DFT results

Calculations on the reaction Zn* + NbCl5(g) → [1 Nb in Zn's place, with 3 Cl adsorbed]* + ZnCl2(g) at a top Zn atom (originally bonded to 3 O) on bare (10$\bar{1}$0) surface of wurtzite ZnO (surface unit cell of 1.34 nm²) with r²SCAN+rVV10 (remark: not checked against measurements) yield a conversion-step reaction energy (negative = exothermic) of -3.92 eV.
With rev-vdW-DF2//r²SCAN+rVV10, we obtain for the reaction La* + WF6(g) → [1 W in La's place, with 3 F adsorbed]* + LaF3(g) at a top La atom (originally bonded to 6 O) on bare hexagonal La2O3(0001) (1.20 nm² cell) (remark: not checked against measurements) a conversion-step reaction energy (negative = exothermic) of -3.56 eV.
With RPBE//r²SCAN+rVV10, we obtain for the reaction Al* + Ga(CH3)3(g) → [1 Ga in Al's place]* + Al(CH3)3(g) at a top Al atom (originally bonded to 3 O) on bare (0001) surface of α-Al$_{2}$O$_{3}$ (surface unit cell of 1.37 nm²) (remark: not checked against measurements) a conversion-step reaction energy (negative = exothermic) of 2.26 eV.
Calculations on the reaction Hf* + SiCl4(g) → [1 Si in Hf's place]* + HfCl4(g) at a top Hf atom (originally bonded to 5 O) on bare amorphous HfO2 (1.19 nm² cell) with rev-vdW-DF2//r²SCAN+rVV10 (remark: not checked against measurements; one patch of a glass that a learned potential made) yield a conversion-step reaction energy (negative = exothermic) of -0.12 eV.
Calculations on the reaction Zr* + SiF4(g) → [1 Si in Zr's place]* + ZrF4(g) at a top Zr atom (originally bonded to 6 O) on pristine monoclinic ZrO$_{2}$($\bar{1}$11) (surface unit cell of 1.33 nm²) with RPBE//r²SCAN+rVV10 (remark: not checked against measurements) yield a conversion-step reaction energy (negative = exothermic) of 1.26 eV.
With r²SCAN+rVV10, we obtain for the reaction Sc* + AlCl3(g) → [1 Al in Sc's place]* + ScCl3(g) at a top Sc atom (originally bonded to 5 O) on bare (111) facet of bixbyite-structured Sc$_{2}$O$_{3}$ (surface unit cell of 1.67 nm²) (remark: not checked against measurements) a conversion-step reaction energy (negative = exothermic) of 0.59 eV.
With RPBE//r²SCAN+rVV10, we obtain for the reaction Cr* + SiCl4(g) → [1 Si in Cr's place, with 1 Cl adsorbed]* + CrCl3(g) at a top Cr atom (originally bonded to 5 O) on (01$\bar{1}$2)-oriented Cr$_{2}$O$_{3}$ with a clean surface (surface unit cell of 1.32 nm²) (remark: not checked against measurements) a conversion-step reaction energy (negative = exothermic) of 0.32 eV.
Calculations on the reaction Sn* + ZrCl4(g) → [1 Zr in Sn's place]* + SnCl4(g) at a top Sn atom (originally bonded to 5 O) on clean rutile SnO$_{2}$(110) surface (surface unit cell of 1.29 nm²) with r²SCAN+rVV10 (remark: not checked against measurements; sensitive to the slab's thickness) yield a conversion-step reaction energy (negative = exothermic) of -0.88 eV.
Calculations on the reaction Ni* + TiCl4(g) → [1 Ti in Ni's place, with 2 Cl adsorbed]* + NiCl2(g) at a top Ni atom (originally bonded to 5 O) on (100)-oriented NiO with a clean surface (surface unit cell of 1.38 nm²) with rev-vdW-DF2//r²SCAN+rVV10 (remark: not checked against measurements) yield a conversion-step reaction energy (negative = exothermic) of -0.97 eV.
With RPBE//r²SCAN+rVV10, we obtain for the reaction In* + AlCl3(g) → [1 Al in In's place]* + InCl3(g) at a top In atom (originally bonded to 5 O) on bare (111) facet of bixbyite-structured In$_{2}$O$_{3}$ (surface unit cell of 1.78 nm²) (remark: not checked against measurements) a conversion-step reaction energy (negative = exothermic) of -1.10 eV.
Calculations on the reaction Ga* + BCl3(g) → [1 B in Ga's place]* + GaCl3(g) at a top Ga atom (originally bonded to 3 O) on clean (010)-oriented β-Ga$_{2}$O$_{3}$ slab (surface unit cell of 1.37 nm²) with HSE06-D3(BJ)//r²SCAN+rVV10 (remark: not checked against measurements; the surface is metastable, as it has a lower form) yield a conversion-step reaction energy (negative = exothermic) of -2.31 eV.
With r²SCAN+rVV10, we obtain for the reaction Ti* + TaCl5(g) → [1 Ta in Ti's place, with 1 Cl adsorbed]* + TiCl4(g) at a top Ti atom (originally bonded to 5 O) on clean rutile TiO$_{2}$(110) surface (surface unit cell of 1.15 nm²) (remark: not checked against measurements; sensitive to the slab's thickness) a conversion-step reaction energy (negative = exothermic) of -1.06 eV.
Calculations on the reaction Y* + TaCl5(g) → [1 Ta in Y's place, with 2 Cl adsorbed]* + YCl3(g) at a top Y atom (originally bonded to 5 O) on bare (111) facet of bixbyite-structured Y$_{2}$O$_{3}$ (surface unit cell of 1.94 nm²) with rev-vdW-DF2//r²SCAN+rVV10 (remark: not checked against measurements) yield a conversion-step reaction energy (negative = exothermic) of -4.41 eV.
With RPBE//r²SCAN+rVV10, we obtain for the reaction Mg* + Al(C2H5)3(g) → [1 Al in Mg's place, with 1 C2H5 adsorbed]* + Mg(C2H5)2(g) at a top Mg atom (originally bonded to 5 O) on (100)-oriented MgO with a clean surface (surface unit cell of 1.41 nm²) (remark: not checked against measurements) a conversion-step reaction energy (negative = exothermic) of 1.32 eV.
With rev-vdW-DF2//r²SCAN+rVV10, we obtain for the reaction Si* + TiF4(g) → [1 Ti in Si's place]* + SiF4(g) at a top Si atom (originally bonded to 4 O) on amorphous SiO$_{2}$ with 1.4 free OH per nm² (surface unit cell of 1.45 nm²) (remark: not checked against measurements; one patch of a glass that a learned potential made; the site is in a strained three-membered ring; the surface is metastable, as it has a lower form) a conversion-step reaction energy (negative = exothermic) of -0.27 eV.
Calculations on the reaction Cu* + BCl3(g) → [1 B in Cu's place, with 1 Cl adsorbed]* + CuCl2(g) at a top Cu atom (originally bonded to 3 O) on (111)-oriented CuO with a clean surface (surface unit cell of 1.39 nm²) with RPBE//r²SCAN+rVV10 (remark: not checked against measurements; its electronic state is in doubt; r2SCAN+rVV10 distorts this crystal's cell) yield a conversion-step reaction energy (negative = exothermic) of -1.31 eV.